Computed values

r²SCAN run on (110)-oriented B3C2La2 surface [No. 65] finished: work function φ = 1.95 eV
r²SCAN run on AlSe3Y [No. 14], temperature: 300, grain: 20 finished: largest eigenvalue of κ_lat (r2SCAN, phonon BTE, T = 300 K) = 0.94 W m⁻¹ K⁻¹, isotopically pure average lattice thermal conductivity at 300 K (r2SCAN, BTE) = 0.90 W m⁻¹ K⁻¹, four-phonon contribution to the total scattering rate of heat-carrying phonons at 300 K (BTE, r2SCAN) = 16.0 %, phonon mean free path at 50% cumulative lattice thermal conductivity at 300 K (BTE, r2SCAN) = 12.2 nm, lattice thermal conductivity along the a axis at 300 K from the Boltzmann transport equation with r2SCAN = 0.88 W m⁻¹ K⁻¹, lattice thermal conductivity along the b axis at 300 K (BTE, r2SCAN) = 0.94 W m⁻¹ K⁻¹
phonons alone in r2SCAN, at 300 K run on MoNi3 [No. 59] finished: electron MFP at 300 K (r²SCAN, incl. SOC correction if any) = 5.5 nm, ρph(300 K) = 21.53 μΩ-cm
r2SCAN+rVV10 run on Sb2Sc3Se [No. 71] finished: ΔHf = -1.36 eV/atom
r²SCAN run on Mn8Ge [Fmmm] (remark: the magnetic order is undecided) finished: largest site-resolved magnetic moment = 3.80 μ_B, saturation magnetization = 0.00 T, magnitude of the spin polarization at the Fermi level = 0.00 %
HSE run on La2Zr2O7 [Fd-3m] (remark: without LO-TO splitting) finished: ω_max(Γ) = 747 cm-1
HSEsol run on AlInSe2 [No. 140] finished: calculated band gap Eg = 0.00 eV
r²SCAN run on Co3Ni5 [Cmmm] finished: elastic shear modulus = 77 GPa, Young's modulus (Y) = 207 GPa
r²SCAN run on AgGaZn [No. 156] finished: ΔHf = 0.04 eV/atom
r²SCAN run on Au2Mn3Pd3 [No. 65] finished: elastic shear modulus = 58 GPa, Young's modulus (Y) = 154 GPa
HSE run on NaNbS2 [No. 194] finished: calculated band gap Eg = 1.11 eV
r2SCAN+rVV10 run on AsSc4Te3 [No. 164] finished: volume = 23.8 Å^3/atom
r2SCAN+rVV10 run on zinc-blende GaBi [F-43m], (311) surface finished: E_surf = 0.74 J/m²
r²SCAN run on YCu4Si2 [P42/mnm] finished: volume = 14.3 Å^3/atom
Boltzmann equation in r2SCAN+U run on Ni2O4Zn [No. 88] (remark: without scattering by spins) finished: ratio of maximum to minimum directional lattice thermal conductivity at 300 K from the Boltzmann transport equation with r2SCAN+U = 1.06, lattice thermal conductivity along the least conductive direction at 300 K (BTE, r2SCAN+U) = 21.54 W m⁻¹ K⁻¹, average κ_lat (r2SCAN+U, 300 K) = 21.97 W m⁻¹ K⁻¹
r²SCAN run on In2Mg2S5 [No. 164] finished: net magnetic moment μ = 0.00 Bohr magnetons per atom
r2SCAN+rVV10 run on NaH3Se2O6 [P21/c] finished: ΔHf = -1.09 eV/atom; vs measured: formation enthalpy -1316.6 kJ/mol (single crystal, 298.15 K, solution/reaction calorimetry)
r2SCAN+rVV10 run on AgIn2SbTe2 [No. 119] finished: density = 5.84 g/cm³, decomposition energy (negative if stable) = 17 meV atom⁻¹, cohesive energy = 2.99 eV/atom
r2SCAN+D4 run on Al4Rh3 [No. 166] finished: net magnetic moment μ = 0.00 Bohr magnetons per atom
r2SCAN, from the optical spectrum run on CoLaNSi [No. 129] finished: ħω_p (Drude) = 3.35 eV
r2SCAN+rVV10 run on Ca5Al2As6 [Pbam], (120) surface (remark: perhaps lowered by a distortion) finished: E_surf = 1.01 J/m²
HSE run on Gd2ZrO5 [C2/c] finished: calculated minimum direct energy gap = 4.72 eV, calculated SOC-corrected band gap = 4.71 eV
r²SCAN run on AuGaSr [No. 44] finished: volume = 23.9 Å^3/atom
r²SCAN run on CdIn5Pm6 [No. 71] finished: density = 7.63 g/cm³, decomposition energy (negative if stable) = -2 meV atom⁻¹, DOS(EF) = 0.56 per eV per atom
HSE run on SmB3O6 [C2/c] (remark: without LO-TO splitting) finished: ω_max(Γ) = 1457 cm-1
r²SCAN run on Ge3Rh5 [No. 55] finished: elastic shear modulus = 61 GPa, Young's modulus (Y) = 165 GPa
r²SCAN run on (010)-oriented CoFe2Mn6 surface [No. 38] finished: work function φ = 4.39 eV
r²SCAN run on Ba3Hf2O7 [No. 139] finished: volume = 15.8 Å^3/atom
a fit to the RPA's screening (on r2SCAN's bands) run on silver thioarsenate (Ag3AsS4) [No. 31] finished: range-separation parameter μ = 1.27 Å⁻¹
r²SCAN run on (221)-oriented AlHf4P surface [No. 124] finished: E_surf = 2.23 J/m²
r2SCAN, with independent particles run on Ca3Ni4Si4 [No. 71] finished: extinction coefficient κ of the film at a wavelength of 193 nm = 1.60, Re(ñ) of the film at 193 nm = 1.65, film thickness required to reach an optical density of 3 at 193 nm = 68 nm
GGA-PBEsol run on Ge2La3Ni2 [No. 71] finished: elastic shear modulus = 21 GPa, Young's modulus (Y) = 56 GPa